First-principles data

crystal	symmetry	case	theory	remark	result
chalcopyrite cadmium silicon phosphide	-	+0.75% isotropic strain within the (001) plane	TASK	-	conduction-band effective mass 0.36 m_0
ScNiBi2	P4/nmm	at 1 GPa	mBEEF	-	computed bandgap 0.00 eV
trigonal VWS3Se	P3m1	-	r2SCAN+D3(BJ)	-	DOS within ~0.4 eV of E_F 0.188 states/eV per atom; spin polarisation of the electronic states near the Fermi level -43.28 %; largest on-site spin moment 0.966 μ_B
Sr2YFeO6	Fm-3m	-	r2SCAN+SOC	-	magnetic moment per atom 0.30 Bohr magnetons per atom
triclinic TaVPt2Se8	P-1	-	PBEsol+SOC	-	DOS within ~0.4 eV of E_F 0.496 states/eV per atom; largest on-site spin moment 1.534 μ_B; magnitude of the largest atomic orbital magnetic moment 0.041 μ_B
cubic La2FeScSe6	Fm-3m	pressure: 2 GPa	GGA-PBEsol	-	average volume per atom 22.3 Å³/atom
monoclinic Pd8AgAu	P2/m	-	GGA-PBEsol	-	average volume per atom 15.0 Å³/atom
hexagonal FePb	P6/mmm	-	GGA-PBEsol	-	mass density 11.42 g cm⁻³; mean distance to the closest neighbouring atom 2.715 Å; length of lattice vector a 5.379 Å; length of lattice vector c 4.578 Å; avg. NN distance at the Pb site (6 neighbors) 2.740 Å
tetragonal Fe8Co	I4/mmm	-	EAM (force field)	without LO-TO splitting	highest optical phonon frequency at Γ 282 cm^-1
monoclinic Cu2MgGeS2Te2	C2	-	r²SCAN	-	computed lowest direct bandgap 0.750 eV
orthorhombic PbCdSe2	Pmmn	-	DFT-LDA	-	lowest zone-center optical phonon frequency (negative if imaginary) 20.56 cm^-1
C10F8	P21/c	at 0.5 GPa	rVV10	-	computed bandgap 2.90 eV
Ca6Si2NF	Fm-3m	-	GGA-PBEsol	-	average volume per atom 21.1 Å³/atom
orthorhombic Mg4Ce2PtCu	Amm2	-	GGA-PBEsol	-	DOS within ~0.2 eV of E_F 2.603 states/eV per atom; spin polarisation of the electronic states near the Fermi level 70.91 %; largest on-site spin moment 0.741 μ_B
trigonal SrCoPdO6	P-31m	+1% [0001] uniaxial strain	r²SCAN	-	mean lateral strain ε_lat -0.234 %
trigonal AlBNAs	P3m1	fixed AlBNP cell	r²SCAN	-	DOS within ~0.4 eV of E_F 0.182 states/eV per atom